1. Y2PdGe (P2_1/m): r2SCAN+rVV10 formation energy per atom -0.98 eV per atom
2. BaSnF4(001) (P4/nmm): r2SCAN+rVV10 EA (semi-local DFT) 2.03 eV, VBM depth below vacuum (semi-local functional) 5.83 eV
3. BiScO4 (Cmmm): HSE06 formation energy per atom -1.97 eV per atom
4. Nd2PdO4 (Cmce), (311) surface: r²SCAN surface energy σ 1.16 J/m^2
5. KPt3Ga2(30-31) (P6/mmm): r²SCAN surface energy σ 1.11 J/m^2
6. Nb10Ge7(2-1-12) (P-31m): r²SCAN surface energy σ 1.83 J/m^2
7. Fe4Ir (I4/m): r²SCAN cell volume per atom 12.5 Å³ per atom
8. Ba2PtSb2(001) (C2/m): r2SCAN+rVV10 WF 2.96 eV